Crystal & Symmetry & Functional & Remark & Lowest optical-branch frequency at the BZ center (negative for an imaginary mode) [cm-1] \\
\hline
Y$_{2}$Ti$_{3}$MnAl$_{4}$C$_{2}$ & Fmmm, orthorhombic & DFT (r2SCAN) & not the ground state & 94.76 \\